Computed values

P-4m2 phase of GaAlAs2 with sulfur substituted for 3.12% of its arsenic atoms (6.8×10²⁰ dopants per cm³), periodically doped ordered alloy, neutral impurities, r2SCAN cell parameters from before doping, excluding SOC by TASK on r2SCAN geometries (remark: the same calculation in HSE06 missed its lab check) → optical effective mass for E ∥ c (pure host, rigid bands, equal electron count) 0.379 m_0, optical effective mass normal to c of the undoped host at the same electron density in the rigid-band approximation 0.320 m_0